DFT results

Crystal, Symmetry, Case, Functional, Remark, Conduction-band effective mass [m₀]
chalcopyrite cadmium silicon phosphide, -, -, HISS, -, 0.32
Sc2GaF9, #164, -, DFT (PBEsol), doubtful: two programs disagree under PBEsol, 3.96
Ag4AlGa3Te8, #1, -, DFT (PBEsol), -, 0.07
RbSrCl3, #62, -, HISS, -, 0.42
Na3Ba3Sb2Bi, #189, -, DFT (PBEsol), -, 0.16
CrAlSe3, #11, -, TASK, -, 1.02
RbKAg2Te2, #164, -, r²SCAN+D4, -, 0.11
Mg2Zn3O5, #5, -, DFT (PBEsol), -, 0.24
Li3BiO4, #217, -, SCAN, -, 0.48
Al5P2As2Sb, #160, -, DFT (PBEsol), doubtful: the gap is so narrow that the bands may be inverted, 0.32
RbCdIrCl6, #149, -, OFR2, doubtful, 4.66
Rb2CuAuCl6, #139, -, r2SCAN meta-GGA, -, 0.21
GaSiO3, #162, -, SCAN+rVV10, -, 0.39
BaSr2Nb2O8, R3m, -, r2SCAN meta-GGA, -, 0.45
InAl2B2As5, #160, -, HISS, -, 0.14
Ca2SiGeO6, #225, -, DFT-LDA, -, 0.33
RbScHgBr6, #149, -, r2SCAN meta-GGA, -, 0.78
KSrCaBiO5, #44, -, r2SCAN meta-GGA, -, 0.58
ZrSi2O6, #15, -, r2SCAN meta-GGA, doubtful, 4.23
As4SO3, P1, -, rVV10, doubtful: the gap is so narrow that the bands may be inverted, 0.67
Ge4Se3Te, #11, -, HSE06 hybrid DFT, -, 0.26
AlGa2S3, #8, -, rev-vdW-DF2, -, 0.32
PbZnSeTe, #156, "two-dimensional crystal, 3 layers", rVV10, doubtful: the gap is so narrow that the bands may be inverted, 0.21
CdI2-type silicon disulfide, #164, "two-dimensional crystal, 3 layers", rMS-RPBEl, -, 0.27